Simulation summary

[PBEsol ΔSCF on r²SCAN+rVV10 geometries] Ru(0001) with one hcp-bound O atom per four top-layer Ru atoms (2×2 periodicity), surface Ru atom (bonded to O and 9 Ru, and to Hf of the adsorbate; 1.2 Å below the adsorbate-free surface's top heavy atom; one of 2 alike) beside the adsorbed product of the step Hf(NMe2)4 → Hf(NMe2)3* + NMe2*, surface coverage 0.99 nm⁻² (remark: its lab check passed, but had no case like this; the product may have lower forms): Ru 3d5/2 BE (vs. E_F, one-point calibration to experiment) = 279.90 eV, Ru 3d5/2 BE shift from the substrate signal = -0.09 eV